Formula & Symmetry & Functional & Remark & ΔH_f [eV/atom] \\
\hline
tetragonal GaCuPt2Sr & I-4m2 & SevenNet-0 (machine-learned potential) & - & -0.64 \\
hexagonal Pt5Yb & P6/mmm & DFT (PBEsol) & doubtful: two programs disagree under PBEsol & -0.59 \\
triclinic PbCs2O2 & P-1 & MACE-MPA-0 (machine-learned potential) & - & -1.34 \\
orthorhombic BeRbCl3 & Cmc21 & DFT (r2SCAN) & - & -1.93 \\